hybrid DFT (HSE06) gives Bi2Ge3O9 (P63/m) a computed smallest direct band-gap energy Eg,dir of 4.53 eV.
HSE06+D3 predicts that LaI2Br (Cmcm) has a computed smallest direct band-gap energy Eg,dir of 3.23 eV, a mass density of 5.62 g/cm3 and a decomposition energy ΔEd (compound minus competing phases) of 9 meV atom⁻¹.
hybrid DFT (HSE06) predicts that copper aluminium disulphide (CuAlS2) (R-3m) has a computed smallest direct band-gap energy Eg,dir of 3.40 eV, a mass density of 3.45 g/cm3 and a decomposition energy ΔEd (compound minus competing phases) of 107 meV atom⁻¹. Measurements on CuAlS2 (chalcopyrite, I-42d) find a band gap of 3.49 eV and a density of 3.47 g/cm³.
hybrid DFT (HSE06) predicts that monoclinic indium digermanate has a computed smallest direct band-gap energy Eg,dir of 3.82 eV and a computed fundamental gap including spin–orbit effects of 3.82 eV. When it is measured, the band gap is 4.43 eV.